DFT results

PBEsol predicts that Sc7In3 (Immm) has a density of 4.88 g/cm³, an energy above competing phases of 20 meV/atom and a states at Fermi level of 1.28 per eV per atom.
ensemble Monte Carlo (on r2SCAN's valleys corrected by HSE06) predicts that stannite Ag2ZnSnS4 has a mean velocity of electrons over their first 50 nm at 100 kV/cm of 2.52 10⁷ cm/s and a drift velocity of electrons at 100 kV/cm of 1.16 10⁷ cm/s.